{"formula": "VWPt6", "sg": "P-6m2", "xc": "r2SCAN meta-GGA", "shear elastic modulus [GPa]": 103, "E [GPa]": 275, "Poisson's ratio σ": 0.33, "ρ_calc [g/cc]": 19.4, "bulk modulus of elasticity [GPa]": 277, "elastic anisotropy index Aᵁ": 0.35}
{"formula": "SrPd6Al12", "sg": "R-3m", "xc": "r2SCAN meta-GGA", "mean Bader effective charge Q_B of Sr [e]": 1.35, "mean Bader effective charge Q_B of Pd [e]": -2.88, "mean Bader effective charge Q_B of Al [e]": 1.33}
{"formula": "Sr6CoRu2O12", "sg": "C2/m", "xc": "HSE06 hybrid DFT", "theoretical energy gap [eV]": 1.74}
{"formula": "Sr2Ca2Bi2Se", "sg": "I4/mmm", "xc": "r²SCAN+rVV10 shifted to the HSE06 gap", "long-wavelength refractive index": 3.17, "high-frequency dielectric constant": 10.0, "index of refraction at 589 nm": 3.77, "birefringence in the long-wavelength limit": 0.141, "birefringence at 589 nm": 0.130, "direct absorption onset at α = 1 μm⁻¹ [eV]": 1.15}
{"formula": "3R-calcium disilicide", "sg": "R-3m", "xc": "r2SCAN meta-GGA", "formation energy from the elements [eV/atom]": -0.43, "expt.": "CaSi2 (C12, R-3m): formation enthalpy = -151 kJ/mol (298 K)"}
{"formula": "C6H4N2S2", "sg": "P21/c", "xc": "r²SCAN+rVV10", "per-atom electron population of the occupied C(2p) states": 2.7, "centroid of the occupied C 2p PDOS (E_VBM = 0) [eV]": -5.20, "per-atom electron population of the occupied H(1s) states": 0.7, "centroid of the occupied H 1s PDOS (E_VBM = 0) [eV]": -6.66, "per-atom electron population of the occupied N(2p) states": 3.5, "centroid of the occupied N 2p PDOS (E_VBM = 0) [eV]": -3.69}
{"formula": "Ti3Ru4Ga", "sg": "R-3m", "xc": "r2SCAN meta-GGA", "maximum ρλ over the transport axes [×10⁻¹⁶ Ω m²]": 15.1}
{"formula": "TiMo5", "sg": "Cmmm", "xc": "r2SCAN meta-GGA", "elastic modulus c44 [GPa]": 84.9, "elastic modulus c55 [GPa]": 76.6, "elastic modulus c66 [GPa]": 138}
{"formula": "Sr2Pd3AlGe4", "sg": "P-4m2", "xc": "r2SCAN meta-GGA", "real part of the dielectric constant at a wavelength of 633 nm": -5.6, "imaginary permittivity ε″ at 633 nm": 10}
{"formula": "Re2N", "sg": "P63/mmc", "xc": "r2SCAN meta-GGA", "real part of the dielectric constant at a wavelength of 633 nm": 9.2, "imaginary permittivity ε″ at 633 nm": 24}
{"formula": "Sc8NSe4S3", "sg": "R-3m", "xc": "r2SCAN meta-GGA", "unscreened Drude plasma frequency ħω_p [eV]": 2.74, "lowest principal unscreened plasma frequency [eV]": 1.97, "lowest-energy plasmon [eV]": 18.77, "quasi-static Q_LSPR (−ε_1/ε_2) at 633 nm": 0.33, "solar absorptivity of the opaque material [%]": 51, "light transmittance τ_v of a 10 nm layer [%]": 57}
{"formula": "V2Co3Rh3", "sg": "Pmmm", "xc": "r2SCAN meta-GGA", "absorptive part of the interband relative permittivity at 3 eV": 23, "absorptive part of the interband relative permittivity at 5 eV": 7.1}